bixbyite yttrium sesquioxide, N substitutional on O neighboring the Y vacancy, charge 0, spin 1, on the Y site with 6 O at a mean 2.28 Å, about C1 symmetry, nucleus: O with 4 Y at 2.29 to 2.31 Å, 3.06 Å from the atom with the most spin / HSE / principal ¹⁷O hyperfine value (smallest in size) -0.61 MHz / principal ¹⁷O hyperfine value (middle in size) -0.64 MHz / principal ¹⁷O hyperfine value (largest in size) -4.59 MHz / core-polarization part of the isotropic ¹⁷O hyperfine coupling 0.88 MHz
alpha-quartz silicon(IV) oxide, C substitutional on Si neighboring a S substitutional on O, charge -1, spin 1/2, about C1 symmetry, nucleus: O with 1 C at 1.36 Å and 1 Si at 1.63 Å, 1.36 Å from the atom with the most spin / HSE (remark: a lower, rearranged state exists) / principal ¹⁷O hyperfine value (smallest in size) 5.39 MHz / principal ¹⁷O hyperfine value (middle in size) 6.53 MHz / principal ¹⁷O hyperfine value (largest in size) -46.9 MHz / core-polarization part of the isotropic ¹⁷O hyperfine coupling 12.7 MHz
rutile GeO2 (space group P42/mnm), vacancy of O next to a vacancy of O, charge +1, spin 1/2, about C2h symmetry, nucleus: O with 3 Ge at 1.86 to 1.87 Å, 1.86 Å from the atom with the most spin, mean of 2 alike / HSE / principal ¹⁷O hyperfine value (smallest in size) -38.4 MHz / principal ¹⁷O hyperfine value (middle in size) -38.6 MHz / principal ¹⁷O hyperfine value (largest in size) -60.2 MHz / core-polarization part of the isotropic ¹⁷O hyperfine coupling 5.12 MHz
magnesium monoxide (MgO), N substitutional on O neighboring a N substitutional on O, charge +1, spin 1/2, about D2h symmetry, nucleus: O with 6 Mg at 1.95 to 2.14 Å, 3.16 Å from the atom with the most spin, mean of 4 alike / HSE (remark: this charge is never the stable one) / principal ¹⁷O hyperfine value (smallest in size) 0.41 MHz / principal ¹⁷O hyperfine value (middle in size) 0.77 MHz / principal ¹⁷O hyperfine value (largest in size) 0.86 MHz / core-polarization part of the isotropic ¹⁷O hyperfine coupling -0.07 MHz
diamond-cubic Ge (space group Fd-3m), N on Ge's site next to interstitial O, at the measured lattice, charge 0, spin 1/2, about C1 symmetry, nucleus: O with 2 Ge at 1.77 to 1.80 Å, part of the defect, 3.48 Å from the atom with the most spin / HSE (remark: rough, as it's sensitive to the k-mesh) / principal ¹⁷O hyperfine value (smallest in size) -1.84 MHz / principal ¹⁷O hyperfine value (middle in size) -2.01 MHz / principal ¹⁷O hyperfine value (largest in size) -4.16 MHz / core-polarization part of the isotropic ¹⁷O hyperfine coupling 0.47 MHz
ordered Hf0.5Zr0.5O2 (space group Pc, No. 7), C substitutional on O neighboring a Sc substitutional on Hf, polar orthorhombic phase, Hf and Zr in alternate (001) planes, charge 0, spin 1/2, on the O site with 2 Hf and 1 Zr at a mean 2.11 Å, about C1 symmetry, nucleus: O with 2 Zr at 2.12 to 2.25 Å, 1 Sc at 2.14 Å and 1 Hf at 2.21 Å, 2.75 Å from the atom with the most spin / HSE (remark: this charge is never the stable one) / principal ¹⁷O hyperfine value (smallest in size) -9.65 MHz / principal ¹⁷O hyperfine value (middle in size) -9.86 MHz / principal ¹⁷O hyperfine value (largest in size) -24.2 MHz / core-polarization part of the isotropic ¹⁷O hyperfine coupling 3.57 MHz
anatase TiO2 (space group I41/amd), Mg on Ti's site next to interstitial H, charge 0, spin 1/2, about Cs symmetry, nucleus: O with 3 Ti at 1.93 to 1.99 Å, 2.71 Å from the atom with the most spin, mean of 2 alike / HSE (remark: this charge is never the stable one) / principal ¹⁷O hyperfine value (smallest in size) -2.75 MHz / principal ¹⁷O hyperfine value (middle in size) -2.92 MHz / principal ¹⁷O hyperfine value (largest in size) -21.7 MHz / core-polarization part of the isotropic ¹⁷O hyperfine coupling 5.18 MHz
ferroelectric orthorhombic hafnium(IV) oxide, N substitutional on O neighboring a Si substitutional on Hf, charge 0, spin 1/2, on the O site with 3 Hf at a mean 2.10 Å, about C1 symmetry, nucleus: O with 1 Si at 1.97 Å and 3 Hf at 2.14 to 2.30 Å, 2.64 Å from the atom with the most spin / HSE (remark: this charge is never the stable one; the electron may be partly the host's own) / principal ¹⁷O hyperfine value (smallest in size) -4.33 MHz / principal ¹⁷O hyperfine value (middle in size) -4.60 MHz / principal ¹⁷O hyperfine value (largest in size) -16.9 MHz / core-polarization part of the isotropic ¹⁷O hyperfine coupling 2.99 MHz
corundum (aluminum(III) oxide), Ca substitutional on Al neighboring the H interstitial, charge +1, spin 1/2, about C1 symmetry, nucleus: O with 3 Al at 1.85 to 1.94 Å, 1 Ca at 2.08 Å and 1 O at 2.10 Å, 2.1 Å from the atom with the most spin / HSE / principal ¹⁷O hyperfine value (smallest in size) -17.0 MHz / principal ¹⁷O hyperfine value (middle in size) -17.5 MHz / principal ¹⁷O hyperfine value (largest in size) -208 MHz / core-polarization part of the isotropic ¹⁷O hyperfine coupling 52.7 MHz
β-gallium sesquioxide, Pt substitutional on Ga, charge 0, spin 1/2, on the Ga site with 6 O at a mean 2.00 Å, about C1 symmetry, nucleus: O with 3 Ga at 1.84 to 2.01 Å and 1 Pt at 2.29 Å, 2.29 Å from the atom with the most spin / HSE / principal ¹⁷O hyperfine value (smallest in size) -75.8 MHz / principal ¹⁷O hyperfine value (middle in size) -76.0 MHz / principal ¹⁷O hyperfine value (largest in size) -141 MHz / core-polarization part of the isotropic ¹⁷O hyperfine coupling 17.4 MHz
tetragonal SrTiO3 (space group I4/mcm), Co on Ti's site, charge -1, spin 2, about C1 symmetry, nucleus: O with 1 Ti at 1.87 Å, 1 Co at 2.02 Å and 2 Sr at 2.66 to 2.67 Å, 2.02 Å from the atom with the most spin / HSE (remark: the ground state is unsure; some of the distortion may be the host's own) / principal ¹⁷O hyperfine value (smallest in size) -11.9 MHz / principal ¹⁷O hyperfine value (middle in size) -12.0 MHz / principal ¹⁷O hyperfine value (largest in size) -19.7 MHz / core-polarization part of the isotropic ¹⁷O hyperfine coupling 3.56 MHz
monoclinic zirconium(IV) oxide, Co substitutional on Zr, charge 0, spin 5/2, about C1 symmetry, nucleus: O with 1 Co at 2.06 Å and 3 Zr at 2.13 to 2.24 Å, 2.06 Å from the atom with the most spin / HSE / principal ¹⁷O hyperfine value (smallest in size) -7.24 MHz / principal ¹⁷O hyperfine value (middle in size) -8.39 MHz / principal ¹⁷O hyperfine value (largest in size) -16.6 MHz / core-polarization part of the isotropic ¹⁷O hyperfine coupling 2.26 MHz